Simulation summary

- Ca<sub>2</sub>Y<sub>3</sub>Si<sub>3</sub> (calcium yttrium silicide) [P6<sub>3</sub>/mcm]: r²SCAN maximum local magnetic moment 0.08 μB, saturation magnetic polarisation J<sub>s</sub> 0.05 T, modulus of the electron spin polarization P(E<sub>F</sub>) 24 %, lowest energy among non-FM spin configurations, referenced to FM 33 meV per magnetic atom